{"formula": "amorphous Ta2O5 with 4.7 OH per nm², carrying the product of O-H* + Ru(dmbd)(CO)3 → O-Ru(CO)3(dmbd·H)*", "case": "reaction Ru(CO)3(dmbd·H)* + H2 → RuH(CO)3(dmbd·H)* + H* (with that H on an atom that held the fragment), 1.27 nm² cell", "xc": "optB88-vdW//r2SCAN+rVV10", "remark": "not checked against measurements; a product has no bond to the surface, and might desorb; one patch of a glass that a learned potential made; other bonds change too; the precursor's own reaction is doubtful; the slab has a lower form", "reaction energy before product desorption, relative to the separated reactants [eV]": -0.06}
{"formula": "CCH2CH2C* + O* → CCH2CHC* + OH* step on the (211) surface of Ir", "xc": "optB88-vdW//rev-vdW-DF2", "remark": "not checked against measurements", "reaction energy for separately adsorbed reactants and products [eV]": 0.27}
{"formula": "elementary step cyclo[CH2CH2CH2CH2CH2CH]* → cyclo[CH2CH2CH2CH2CHCH]* + H* on the Ru(10-11) surface", "xc": "RPBE//rev-vdW-DF2", "remark": "not checked against measurements", "reaction energy for separately adsorbed reactants and products [eV]": -0.61}
{"formula": "*SiClN(C(CH3)(NCH3))(CH3) → *SiN(C(CH3)(NCH3))(CH3) + *Cl on CoSi(100) (Co/Si-term.)", "xc": "optB88-vdW//rev-vdW-DF2", "remark": "not checked against measurements", "reaction energy for separately adsorbed reactants and products [eV]": 0.23}
{"formula": "a-SiO2", "case": "reaction Si-O + H2 → Si-H + H-O of one molecule with one Si-O bond, at one 1.62 Å bond picked as typical, with the attacked Si bonded to 4 O, and the leaving O to 2 Si at an angle of 139° to the bond", "xc": "r2SCAN+rVV10", "remark": "this method missed its lab check on reaction energies; a learned potential made the glass", "energy change on reaction, starting from the free gas and the gas-free glass (negative when favoured) [eV]": 1.53}
{"formula": "amorphous Si3N4 with 4.3 NH2 and 4.3 NH per nm²", "case": "reaction [C5H7O2]* + MoCl5 → Cl* + [C5H7O2]MoCl4 at a full inhibitor layer of acetylacetone (enol) (bound by Hacac + NH2* → C5H7O2* + NH3; 3.4 per nm²), 1.16 nm² cell", "xc": "rev-vdW-DF2//r2SCAN+rVV10", "remark": "not checked against measurements; its edge-sharing tetrahedra may be unusually reactive; one patch of a glass that a learned potential made; the slab has a lower form", "reaction energy before product desorption, relative to the separated reactants [eV]": -0.10, "reaction energy from the separated reactants to the separated products [eV]": -0.72}
{"formula": "Ta(NH2)Br* → Ta(HBr)(NH)* on the N-terminated ε-TaN(10-11) surface", "xc": "RPBE//rev-vdW-DF2", "remark": "this method puts whole depositions too far uphill", "reaction energy for separately adsorbed reactants and products [eV]": 2.15}
{"formula": "adsorbed Si2H6 + adsorbed F → adsorbed SiH3SiH2 + adsorbed HF on Si-terminated TaSi2(10-12)", "xc": "rev-vdW-DF2", "remark": "not checked against measurements; an adsorbate has partly split", "reaction energy for separately adsorbed reactants and products [eV]": 0.88}
{"formula": "CH3CH2CH3(ads) → CH3CH2CH2(ads) + H(ads) on the Rh(111) surface", "xc": "r2SCAN+rVV10//rev-vdW-DF2", "remark": "not checked against measurements; the slab's lower magnetic state isn't used", "reaction energy for separately adsorbed reactants and products [eV]": -0.07}
{"formula": "reaction Mo(C2H5)Cp2Cl* → Mo(C2H4)Cp2Cl* + H* on Mo(110)", "xc": "r2SCAN+rVV10//rev-vdW-DF2", "remark": "this method puts whole depositions too far uphill", "reaction energy for separately adsorbed reactants and products [eV]": -1.26}
{"formula": "hydroxylated m-ZrO2(-111) with 4.5 bridging OH/nm²", "case": "reaction O-H* + HfCp2Me2 → O-Hf(C5H5)Me2* + CpH (HfCp2Me2 = bis(cyclopentadienyl)dimethylhafnium), 1.33 nm² cell", "xc": "HSE06-D3(BJ)//r2SCAN+rVV10", "remark": "not checked against measurements", "reaction energy before product desorption, relative to the separated reactants [eV]": -1.55, "reaction energy from the separated reactants to the separated products [eV]": -0.82, "overall reaction energy, separated reactants to separated products (annealed surface) [eV]": -1.12, "by-product desorption energy [eV]": 0.73}
{"formula": "a-Ta3N5", "case": "reaction Ta-N + HF → Ta-F + H-N of one molecule with one Ta-N bond, at one 1.96 Å bond picked for a low transition state, with the attacked Ta bonded to 5 N, and the leaving N to 3 Ta at angles of 98° and 151° to the bond", "xc": "rev-vdW-DF2 on r2SCAN+rVV10 geometries", "remark": "the same calculation in r2SCAN+rVV10 missed its lab check on reaction energies; a learned potential made the glass; other bonds change too; the search is unsure in glasses with a metal; the molecule falls apart with no barrier; the attacked bond doesn't fully break", "energy change on reaction, starting from the free gas and the gas-free glass (negative when favoured) [eV]": -0.75}
{"formula": "the reaction AlClF* → AlF* + Cl* on Al-terminated Al3Ti(110)", "xc": "optB88-vdW//rev-vdW-DF2", "remark": "this method puts whole depositions too far uphill", "reaction energy for separately adsorbed reactants and products [eV]": 0.47}
{"formula": "fragmentation of BHOCH(CH2N(CH3)2)(CH3) adsorbed on Cu(111) into the surface species BH and 1-(dimethylamino)propan-2-olate", "case": "dmap: 1-dimethylamino-2-propoxide", "xc": "rev-vdW-DF2", "remark": "not checked against measurements", "reaction energy for separately adsorbed reactants and products [eV]": 1.11}
{"formula": "Re(0001) with its terrace covered by 3.8 F per nm²", "case": "etch step *ReF2 + *F → ReF3(g) (the Re is an adatom, and takes F from the terrace), 1.05 nm² cell", "xc": "rev-vdW-DF2//r2SCAN+rVV10", "remark": "not checked against measurements; the open-shell product is less sure", "ΔE_rxn including desorption of the products [eV]": 4.84}
{"formula": "reaction Ni(tmeda)Cl2* → Ni(CH3N(CH2)CH2CH2N(CH3)CH3)Cl2* + H* on Al/Ni-terminated NiAl(110)", "case": "tmeda: tetramethylethylenediamine", "xc": "RPBE//rev-vdW-DF2", "remark": "this method puts whole depositions too far uphill; may be bound too weakly, as this method favours another spin", "reaction energy for separately adsorbed reactants and products [eV]": 0.50}
{"formula": "step AlCl* + H* ⟶ HCl* + Al* on the mixed Al/Rh-terminated RhAl(110) slab", "xc": "r2SCAN+rVV10//rev-vdW-DF2", "remark": "this method puts whole depositions too far uphill", "reaction energy for separately adsorbed reactants and products [eV]": 2.58}
{"formula": "the reaction WOF4* + AlH2* → WOF3* + AlH2F* on W(110)", "xc": "rev-vdW-DF2", "remark": "this method puts whole depositions too far uphill", "reaction energy for separately adsorbed reactants and products [eV]": -1.76}
{"formula": "splitting of CH3OH* into CH3* + OH* on the mixed aluminum/cobalt-terminated CoAl(110) surface", "xc": "r2SCAN+rVV10//rev-vdW-DF2", "remark": "not checked against measurements; the slab's lower magnetic state isn't used", "reaction energy for separately adsorbed reactants and products [eV]": -1.68}
{"formula": "reaction SiHBr* → SiH* + Br* on Si-terminated ZrSi2(021) (axes c < a < b)", "xc": "r2SCAN+rVV10//rev-vdW-DF2", "remark": "not checked against measurements", "reaction energy for separately adsorbed reactants and products [eV]": -0.95}
{"formula": "H-covered Si(111) with one adatom bound to each topmost Si", "case": "etch step (*Si)SiH3 + H(g) → *Si• + SiH4(g) (H• breaking the last Si-Si back bond), 1.15 nm² cell", "xc": "HSE06-D3(BJ)//r2SCAN+rVV10 with a CCSD(T) cluster correction", "remark": "not checked against measurements", "reaction energy from separated reactants to separated products [eV]": -0.94, "reaction energy ΔEr (free reactants to adsorbed products, desorption excluded) [eV]": -1.15, "desorption energy of the gas-phase product [eV]": 0.21}
{"formula": "surface reaction Si2H6(a) → SiH3SiH2(a) + H(a) on the Si termination of TiSi(210) (unit cell axes b < c < a)", "xc": "r2SCAN+rVV10//rev-vdW-DF2", "remark": "not checked against measurements; an adsorbate has partly split", "reaction energy for separately adsorbed reactants and products [eV]": -0.36}
{"formula": "Co (0001), bare", "case": "reaction Mo(MeCp)(CO)2(NO) → O* + C8H7MoNO2* (Mo(MeCp)(CO)2(NO) = dicarbonyl(methylcyclopentadienyl)(nitrosyl)molybdenum), 0.84 nm² cell", "xc": "RPBE//r2SCAN+rVV10", "remark": "not checked against measurements; other bonds change too", "energy of the adsorbed products relative to the separated reactants, with surface annealing [eV]": -2.09}
{"formula": "the reaction SiICH3* → SiCH3* + I* on Si-terminated Mo3Si(110)", "xc": "RPBE//rev-vdW-DF2", "remark": "not checked against measurements", "reaction energy for separately adsorbed reactants and products [eV]": -0.21}
{"formula": "H2O(a) + Cl(a) → HCl(a) + OH(a) step at the silicon-terminated (011) plane of PtSi (indexed with b < a < c)", "xc": "rev-vdW-DF2", "remark": "not checked against measurements", "reaction energy for separately adsorbed reactants and products [eV]": 0.36}
{"formula": "amorphous MoO3 with 4.1 × 10¹⁴ OH/cm² (model of Mo native oxide)", "case": "reaction O-H* + Hf(NMe2)4 → O-Hf(NMe2)3* + HNMe2 (Hf(NMe2)4 = tetrakis(dimethylamido)hafnium) at a full inhibitor layer of ethanol (bound by EtOH + OH* → C2H5O* + H2O; 3.4 per nm²), less one molecule per cell,, 1.46 nm² cell", "xc": "HSE06-D3(BJ)//r2SCAN+rVV10", "remark": "not checked against measurements; its electronic state is in doubt; may be too low, as electrons probably enter the slab's coarsely sampled conduction band; one patch of a glass that a learned potential made", "reaction energy before product desorption, relative to the separated reactants [eV]": -2.42, "reaction energy from the separated reactants to the separated products [eV]": -1.37}
{"formula": "phosphorus-doped oxide (PSG) with 1 P per 8 Si (Si32P4O74 cell)", "case": "reaction P-O + H2O → P-OH + H-O of one molecule with one P-O bond, at one 1.54 Å bond picked as typical, with the attacked P bonded to 4 O, and the leaving O to 1 P and 1 Si at an angle of 157° to the bond", "xc": "PBE0-D3(BJ) on r2SCAN+rVV10 geometries", "remark": "the same calculation in r2SCAN+rVV10 missed its lab check on reaction energies; the glass is a bond-switching model", "energy change on reaction, starting from the free gas and the gas-free glass (negative when favoured) [eV]": 0.62}
{"formula": "bare TiN(100)", "case": "reaction IiPr → C9H15N2* + H* (by C-H scission, on the surface's metal atoms; IiPr = 1,3-diisopropylimidazol-2-ylidene), 1.16 nm² cell", "xc": "optB88-vdW//r2SCAN+rVV10", "remark": "not checked against measurements", "reaction energy before product desorption, relative to the separated reactants [eV]": -1.44}
{"formula": "surface dissociation step CH2N* + * → CH2* + N* on Ni/Si-terminated NiSi(111)", "xc": "RPBE//rev-vdW-DF2", "remark": "not checked against measurements", "reaction energy for separately adsorbed reactants and products [eV]": -0.02}
{"formula": "the reaction SiH3Br* → SiH2Br* + H* on Si-terminated Mo5Si3(110)", "xc": "r2SCAN+rVV10//rev-vdW-DF2", "remark": "not checked against measurements", "reaction energy for separately adsorbed reactants and products [eV]": -0.76}
{"formula": "surface dissociation step Hf(NH)Br* + * → Hf(NH)* + Br* on Hf/N-terminated HfN(100)", "xc": "rev-vdW-DF2", "remark": "this method puts whole depositions too far uphill; the program warned about an electronic state", "reaction energy for separately adsorbed reactants and products [eV]": 0.81}
{"formula": "COH(ads) → CO(ads) + H(ads) on Si-terminated C54-phase TiSi2(111)", "xc": "rev-vdW-DF2", "remark": "not checked against measurements", "reaction energy for separately adsorbed reactants and products [eV]": -1.08}